Q: What does GGA-PBEsol give for LaEuPd<sub>6</sub>Au<sub>4</sub> in Immm?
A: The net spin moment is 0.56 μB per atom.

Task: estimate the DFT-LDA result for Cu<sub>2</sub>InCoSe<sub>4</sub> in I-42m.
Answer: net spin moment 0.31 μB per atom

Q: What does HLE17 give for MnFe2Ga in Fm-3m (remark: not the ground state)?
A: The net spin moment is 1.93 μB per atom.

Task: estimate the r2SCAN+rVV10 result for K2MnCl4Br2 in I4/mmm (+2.4% biaxial strain in the (001) plane).
Answer: net spin moment 0.33 μB per atom